Calculated properties

formula & system & functional & remark & free energy change of the reaction at 25 °C with every gaseous species at 1 bar [eV] & free energy change of the reaction at 400 °C with every gaseous species at 1 bar [eV] & free energy change of the reaction at 900 °C with every gaseous species at 1 bar [eV] \\
\hline
InGaZnO$_{4}$ glass & reaction Zn-O + H2 → Zn-H + H-O of one molecule with one Zn-O bond, Zn–O scission at a site chosen as representative, 1.99 Å bond, target Zn bound to 4 O, leaving-group O shared by 3 Zn and 1 In at 107°, 108° and 126° to the cleaved bond & r2SCAN+rVV10 & this method missed its lab check on reaction energies; a learned potential made the glass; other bonds change too; the search is unsure in glasses with a metal; reducing the cations instead may be far more favourable & 1.76 & 2.27 & 2.94 \\